Simulation summary

Formula & Symmetry & Case & Functional & Electron effective mass [m_e] \\
\hline
CdZnSnO4 & Pmma & -3% uniaxial strain along [001], other dimensions held & GGA-PBEsol & 0.17 \\
CdInGaGeN4 & No. 82 & -2% uniaxial deformation along [100] & MS0 & 0.09 \\